r²SCAN+rVV10 predicts that tetragonal CuMoTeO₆ (P4̄2₁m, No. 113) has a NV (300 K) of 3.2e+20 cm^-3, a spacing between the uppermost valence band and the next one of like spin of 0.00 eV and an energy offset to the valence-band maximum of the other spin channel of 0.38 eV.
r²SCAN+rVV10 predicts that monoclinic CsAgPuBr₅ (C2/c, No. 15) has an electron DOS effective mass of 11 mₑ, an effective conduction band density of states (300 K) of 9e+20 cm^-3, a separation between the lowest conduction band and the next one of the same spin of 0.00 eV, an energy separation to the opposite-spin conduction band minimum of 1.68 eV, a DOS effective mass m*_DOS (holes) of 19 mₑ and a NV (300 K) of 2e+21 cm^-3.
r2SCAN gives ZnInGa2 (P21/m) an unscreened plasma frequency of 8.29 eV, a root-mean-square Fermi velocity of 12.3 ×10⁵ m/s, a resistivity–mean free path product (ρλ) of 9.33 ×10⁻¹⁶ Ω m², a lowest Drude plasma frequency of 7.92 eV, a highest plasma frequency ωp in any direction of 8.49 eV and a ρ0λ along the best axis of 8.83 ×10⁻¹⁶ Ω m².
r2SCAN gives SrIr3Al2 (P6/mmm) an electronic density of states at the Fermi level N(EF) of 0.54 per eV per atom.
r2SCAN gives cubic Ti₈ON₇ (Fm3̄m, No. 225) a Ti 3d contribution to N(EF) in states per eV per Ti atom of 0.68, an O 2p contribution to N(EF) in states per eV per O atom of 0.058 and a N 2p contribution to N(EF) in states per eV per N atom of 0.089.
r2SCAN gives tetragonal Cu₂PSe₄ (I4̄2m, No. 121) a Re(ε) at 633 nm of 7.5 and an ε2 at 633 nm of 3.0.
HSE06 gives BaAgCuF6 (P312) a calculated band-gap energy of 1.42 eV.
r2SCAN gives K2TiOS2 (C2/c) an electron DOS effective mass of 8.5 mₑ, an effective conduction band density of states (300 K) of 6.2e+20 cm^-3, an energy separation to the next conduction band of 0.57 eV, a hole mass of 0.90 mₑ, a DOS effective mass m*_DOS (holes) of 1.6 mₑ and a NV (300 K) of 5e+19 cm^-3.
r2SCAN predicts that monoclinic Zr₄Mo₂C₃P₃ (C2/c, No. 15) has a mean Zr Bader volume of 12.2 Å^3, a mean Mo Bader volume of 13.4 Å^3, a mean C Bader volume of 12.9 Å^3 and a mean P Bader volume of 20.1 Å^3.
r2SCAN gives monoclinic AuAsF₆ (C2/c, No. 15) a calculated hydrostatic deformation potential of the gap (dE_g/dlnV) of 2.37 eV and a calculated volume deformation potential of the minimum direct band gap of 2.05 eV.
r2SCAN predicts that rhombohedral Cu₂AuIn₄ (R3̄m, No. 166) has a volume of 20.6 Å3/atom.
r2SCAN predicts that hexagonal ordered Ba₀.₅Sr₀.₅InSn (P6₃/mmc, No. 194) has an intensity reflection coefficient at 450 nm of 53 %, an intensity reflection coefficient at 550 nm of 54 %, an intensity reflection coefficient at 633 nm of 55 % and an intensity reflection coefficient at 650 nm of 55 %.
r2SCAN predicts that orthorhombic SrMgZn₂Ga (Imm2, No. 44) has a worst-axis ρ0λ of 13.1 ×10⁻¹⁶ Ω m².
r2SCAN gives Ti2Zn2In (Cmmm) an unscreened plasma frequency of 2.41 eV, a root-mean-square Fermi velocity of 3.06 ×10⁵ m/s, a resistivity–mean free path product (ρλ) of 27.7 ×10⁻¹⁶ Ω m², a lowest Drude plasma frequency of 1.44 eV, a highest plasma frequency ωp in any direction of 3.45 eV and a ρ0λ along the best axis of 14.9 ×10⁻¹⁶ Ω m².
r2SCAN predicts that monoclinic PdGaSn₃ (C2/m, No. 12) has an average Bader charge of Pd of -0.86 e, an average Bader charge of Ga of 0.25 e and an average Bader charge of Sn of 0.20 e.
r2SCAN predicts that YSc(BO3)2 (R-3) has a B0 of 161 GPa.